Formula & Symmetry & System & experimental value & Theory & Remark & Result \\
\hline
NaNi$_{2}$Ga intermetallic & P6$_{3}$/mmc & - & - & HSE06 hybrid DFT & - & elastic constant C33 43.59 GPa; elastic constant C44 8.66 GPa; Poisson's ratio (Hill average) 0.238 \\
Ta$_{3}$ZnN (tantalum zinc nitride) & Cmcm & - & - & r2SCAN+SOC & doubtful: it includes the strain energy of another functional's geometry & formation energy -0.6 eV/atom \\
Nb2PtCo3 & R-3m & - & - & MACE-MPA-0 (machine-learned potential) & - & bulk modulus 230 GPa \\
ZrIrAs (zirconium iridium arsenide) & P4/nmm & - & - & HSE06 hybrid DFT & doubtful: it includes the strain energy of another functional's geometry & energy relative to the F-43m order 525.4 meV/atom \\
Pd$_{3}$C (palladium carbide) & R$\bar{3}$c & - & - & MVS & - & theoretical band gap 0.0 eV \\
Nb$_{2}$TiTa$_{2}$C$_{5}$ (niobium titanium tantalum carbide) & R3m & - & - & GGA-PBEsol & - & volume 11 Å³/atom \\
tetragonal LaVO4 & I41/amd & -2% uniaxial strain along [100] & - & GGA-PBEsol & doubtful & hole mass (harmonic mean over directions) 1.422 m_e \\
cubic hafnium(IV) nitride & I$\bar{4}$3d & (110) biaxial strain, ε = -3% & unstrained Hf3N4 (cubic Th3P4 type, I-43d): band gap 1.8 eV (nearly direct; spectroscopy combined with theory, soft X-ray spectroscopy) & GW (G₀W₀@PBEsol) & - & theoretical band gap 1.6 eV \\
Cs$_{2}$Li$_{2}$RhO$_{4}$ (cesium lithium rhodium oxide) & Immm & (001) biaxial strain, ε = +1% & - & HSE06 hybrid DFT & - & largest spin moment on one atom 0.618 μB \\
UAs$_{2}$O$_{6}$ & P$\bar{3}$m1 & - & - & r2SCAN meta-GGA & - & formation energy -1.8 eV/atom \\
Ga$_{2}$Al$_{4}$P$_{5}$As & Cm & - & - & GFN1-xTB (tight binding) & - & lowest optical phonon at the zone centre (negative if imaginary) 65.65 cm⁻¹ \\
BeCd$_{5}$O$_{6}$ (beryllium cadmium oxide) & P3m1 & - & - & HSE06 hybrid DFT & - & formation energy -1.2 eV/atom \\
magnesium cyanamide (MgCN$_{2}$) & R$\bar{3}$m & -1% [0001] uniaxial strain & - & rev-vdW-DF2 & - & electron effective mass 0.95 m_e \\
Ni$_{5}$SnP (nickel tin phosphide) & P4/mmm & - & - & GGA-PBEsol & without LO-TO splitting & highest zone-center phonon 390 cm-1 \\
HfFe5B2 & Immm & - & - & r2SCAN meta-GGA & - & magnetic moment 1.4 μB/atom \\
SrCo$_{3}$B (strontium cobalt boride) & Imma & - & - & MACE-MPA-0 (machine-learned potential) & - & volume 15 Å³/atom \\
K2AgCoCl6 & P-3m1 & - & - & GGA-PBEsol & doubtful & mean electronic relative permittivity 3.481; long-wavelength refractive index (mean over directions) 1.866 \\
Ta$_{2}$As$_{2}$P & Cm & - & - & r2SCAN+SOC & - & density of states within about 0.2 eV of the Fermi level 0.537 states/eV per atom \\
YCu$_{2}$BiO$_{2}$Se$_{2}$ & Cmm2 & P4mm atomic arrangement & - & SevenNet-0 (machine-learned potential) & - & volume 17 Å³/atom \\
TaGe (tantalum germanide) & P6$_{3}$/mmc & - & - & WC & - & density of states within about 0.2 eV of the Fermi level 0.497 states/eV per atom; mean Fermi velocity 5.676 10⁵ m/s \\
Li$_{2}$MgI$_{4}$ (lithium magnesium iodide) & Cmmm & - & - & HSE06 hybrid DFT & doubtful: two programs disagree under PBEsol & hole mass (harmonic mean over directions) 0.736 m_e \\
Rb$_{3}$SbF$_{6}$ & R3 & - & - & MS-PBEl & doubtful: it includes the strain energy of another functional's geometry & formation energy -2.5 eV/atom \\
Pt$_{3}$NiTe$_{8}$ (platinum nickel telluride) & R$\bar{3}$m & - & - & DFT-LDA & - & density of states within about 0.4 eV of the Fermi level 0.430 states/eV per atom \\
Ru$_{2}$AgCu$_{5}$ intermetallic & P3m1 & +1.5% [0001] uniaxial strain & - & PET-OMat-S (machine-learned potential) & - & volume 13 Å³/atom \\